Computed values

We ran DFT-r2SCAN on TiBi2Sb in Cmc21 (on the lattice of HfBi2Sb) and found that its bulk modulus K is 49 GPa.